Calculated properties

At the PET-OMAD-S (machine-learned potential) level, tetragonal ScHf2Cu3 (P4/mmm) shows a lowest zone-centre optic mode frequency (negative when imaginary) of 64.03 1/cm.

According to r²SCAN, monoclinic Sn3GeSe4 (Cm) has a lowest zone-centre optic mode frequency (negative when imaginary) of 18.13 1/cm.

At the r²SCAN level, orthorhombic Fe3Ga (Immm) (+2% uniaxial strain along [010]) shows a lowest zone-centre optic mode frequency (negative when imaginary) of 124.3 1/cm.

According to GGA-PBEsol, InGa3P3Sb (P3m1) (at 1 GPa) has a lowest zone-centre optic mode frequency (negative when imaginary) of 41.17 1/cm.

According to PET-OMAD-S (machine-learned potential), hexagonal Hg2SSe (P63mc) has a lowest zone-centre optic mode frequency (negative when imaginary) of 18.10 1/cm.

According to r²SCAN, B19 TiPt (Pmma) (+3.38% shear strain between [100] and [010]) has a lowest zone-centre optic mode frequency (negative when imaginary) of 70.18 1/cm.

According to PET-OMat-S (machine-learned potential), KTaAs2 (I-42d) (-0.8% biaxial strain in the (001) plane) has a lowest zone-centre optic mode frequency (negative when imaginary) of 27.90 1/cm.

At the MACE-MPA-0 (machine-learned potential) level, tetragonal VHfCN (P4/nmm) shows a lowest zone-centre optic mode frequency (negative when imaginary) of 93.56 1/cm.

According to HSE06, Cr3Si-type Nb3Rh (-2% biaxial strain in the (111) plane) has a lowest zone-centre optic mode frequency (negative when imaginary) of 111.3 1/cm.

At the GGA-PBEsol level, rhombohedral Ba2LaNbO6 (R-3) (-0.8% biaxial strain in the (0001) plane) shows a lowest zone-centre optic mode frequency (negative when imaginary) of -31.82 1/cm, a ⟨ε∞⟩ of 4.939, a directionally averaged long-wavelength refractive index of 2.222 and a linear birefringence (e-ray index minus o-ray index) of -0.028.

According to PBE0, rhombohedral Hg2Zn3S5 (R3m) has a lowest zone-centre optic mode frequency (negative when imaginary) of 25.24 1/cm.

According to EAM (force field), monoclinic Cu2Au2Ag (C2/c) (+1.5% biaxial strain in the (001) plane, other dimensions held) has a lowest zone-centre optic mode frequency (negative when imaginary) of 43.97 1/cm.